compound & symmetry & functional & result \\
\hline
C8H7ClO2S & #14 & r2SCAN+rVV10 & energy above hull 198 meV/atom; cohesive energy 4.90 eV/atom; density 1.68 g/cm³ \\
CaMg8Al4 intermetallic & #139 & r2SCAN meta-GGA & interband ε2 (0.5 eV) 114; interband ε2 (0.75 eV) 87; interband ε2 (1 eV) 72; interband ε2 (1.25 eV) 50; interband ε2 (1.5 eV) 36; interband ε2 (2 eV) 20 \\
Tl2CsSbBr6 & #146 & r2SCAN+rVV10 shifted to the HSE06 gap & onset of direct absorption at 1 per μm 3.55 eV; theoretical onset above band gap 0.06 eV; onset of direct absorption at 10 per μm 3.60 eV; direct absorption at 589 nm 0.00 per μm; efficiency of an ideal solar cell 0.5 μm thick by direct absorption 1.0 % \\
barium tantalum vanadium oxide (BaTa2V2O11) & #166 & r2SCAN meta-GGA & shear modulus 44.0 GPa; Young's modulus 114 GPa; Poisson ratio 0.30; density 5.13 g/cm³; hydrostatic bulk modulus 91.4 GPa; universal anisotropy index 0.52 \\
barium bismuth antimonide (Ba2BiSb) & #38 & r2SCAN+rVV10 & nearest neighbours (Sb–Sb) 2.91 Å; nearest neighbours (Bi–Bi) 3.09 Å; nearest neighbours (Ba–Sb) 3.48 Å; nearest neighbours (Ba–Bi) 3.55 Å \\
LaZrIr2Al intermetallic & #119 & r2SCAN meta-GGA & resistivity times mean free path along worst axis 23.7 ×10⁻¹⁶ Ω m² \\
WP2 & Cmc21 & r2SCAN meta-GGA & reflectance (450 nm) 45 %; reflectance (550 nm) 48 %; reflectance (633 nm) 46 %; reflectance (650 nm) 46 % \\
BaZnIn4 & Cmcm & r2SCAN meta-GGA & states at the Fermi level per eV per atom of its element (Ba 5d) 0.41; states at the Fermi level per eV per atom of its element (Zn 3d) 0.009; states at the Fermi level per eV per atom of its element (In 5s) 0.10; states at the Fermi level per eV per atom of its element (In 5p) 0.32 \\
dysprosium vanadium boride (DyVB4) & #55 & r2SCAN meta-GGA & mean interband ε2 from 800 to 2500 nm 27 \\
La4PSeS2 & #10 & r2SCAN+rVV10 & absorption of a small sphere in water (400 to 700 nm) 16 μm²/μm³; absorption of a small sphere in water (700 to 1350 nm) 31 μm²/μm³ \\
Y5IrAu4 & P4/mmm & r2SCAN meta-GGA & nearest neighbours (Y–Ir) 2.99 Å; nearest neighbours (Y–Au) 3.08 Å \\
barium lutetium uranium oxide (Ba2LuUO6) & #87 & r2SCAN+U & electron mass (in the ab plane) 4.4 m_e; electron mass (along c) 3.4 m_e \\
Ti2Pd3In intermetallic & #164 & r2SCAN meta-GGA & permittivity at 633 nm (ε1) 1.5; permittivity at 633 nm (ε2) 14 \\
barium arsenide (Ba4As) & #43 & r2SCAN+rVV10 & electrons outside the atoms per formula unit 0.15 \\
CdCsAsO4 & #148 & HSE06 hybrid DFT & theoretical least direct gap 4.30 eV; theoretical band gap with spin-orbit coupling 4.10 eV \\
Ti2Rh9Cu intermetallic & #123 & r2SCAN meta-GGA & interband ε2 (0.5 eV) 116; interband ε2 (0.75 eV) 90; interband ε2 (1 eV) 74; interband ε2 (1.25 eV) 62; interband ε2 (1.5 eV) 52; interband ε2 (2 eV) 33 \\